## Ge(100)-(2×1):H with one H per dimer atom versus amorphous SiO₂ with 4.1 OH nm⁻², initial uptake of GeH4 with no inhibitor, 10 Pa precursor partial pressure
transition-state theory on r2SCAN+rVV10 (no better than guessing on published processes) results
remark: this method missed its lab check on sticking probabilities; first steps on ideal surfaces, not a film's selectivity; one patch of a glass that a learned potential made; the reference surface relaxed to a lower form; the slab has a lower form; this approach missed its lab check on selectivity
uptake-rate ratio of hydrogen-passivated germanium to SiO₂ at 400 °C (log10 scale): -0.9
uptake-rate ratio of hydrogen-passivated germanium to SiO₂ at 500 °C (log10 scale): -0.6
uptake-rate ratio of hydrogen-passivated germanium to SiO₂ at 600 °C (log10 scale): -0.4